Calculated properties

Calculations on a neutral Zr vacancy (V_{Zr}) in ZrHfSe2Te2 in No. 164 (48 atoms/cell) with rVV10 (remark: doubtful: the cell, or its vacuum, may be too small for this result) yield an average DOS within approximately ±0.4 eV of the Fermi level of 0.267 states/eV per atom.
With PBEsol, we obtain for substitutional Fe on the Rh site (Fe_{Rh}) in PtRh3 in No. 221 (site fraction 1/24) an average DOS within approximately ±0.4 eV of the Fermi level of 1.427 states/eV per atom, a spin polarization around the Fermi energy of 1.37 % and a max. atomic spin moment m_s of 2.876 μB.